1. a regular Si-Si bond near the interface of SiO2 on Si(001) under 1.5% biaxial compression, 1.5 Å into the Si from interface 1, at a site bonded to 1 O + 3 Si: HISS (remark: one site in one model; shallow levels aren't counted; a lower state of another sort isn't counted) q for all E_F within the Si band gap 0.00 e
2. unimolecular gas-phase decomposition of ZnCl(OCH2CF3) to ZnCl + OCH2CF3: PBE0-D3(BJ)//ωB97X-D3(BJ) (remark: not checked against measurements) bond dissociation energy at 0 K 3.51 eV
3. InGaZnO4 in the amorphous phase, O atom (bonded to 2 In and 1 Ga; 3.58 Å from the defect) at interstitial H (charge -1; as a hydroxyl; nearest metals Ga at 2.5 Å, Ga at 2.7 Å, In at 2.8 Å, Ga at 3.2 Å and Zn at 3.2 Å): r2SCAN (remark: such values missed their lab check; a learned potential made the glass; it may ionize in a larger cell; metals trap two of the electrons, and in HSE06 such forms are almost never as stable as charge +1; includes a lasting rearrangement of the glass) ¹⁷O quadrupole coupling C_Q (eQV_zz/h) 5.38 MHz, EFG tensor asymmetry 0.53
4. Σ9 (114)[1-10] symmetric tilt grain boundary in rock-salt HfN: r2SCAN shortest Hf-Hf contact 3.06 Å, smallest distance between an hafnium atom and any nitrogen atom 2.02 Å, shortest N-N contact 2.85 Å